Crystal	Theory	Remark	Log10 of the forward rate constant in s⁻¹ (200 °C, per site at unit coverages)	Log10 of the forward rate constant in s⁻¹ (300 °C, per site at unit coverages)	Log10 of the forward rate constant in s⁻¹ (400 °C, per site at unit coverages)	Log10 of the backward rate constant in s⁻¹ (300 °C, per site at unit coverages)
MoO2F2* + Si* → MoO2F* + SiF* step on the (110) surface of Mo	harmonic transition-state theory on r2SCAN+rVV10//rev-vdW-DF2	the same calculation in rev-vdW-DF2 missed its lab check on barriers	7.6	8.5	9.1	3.1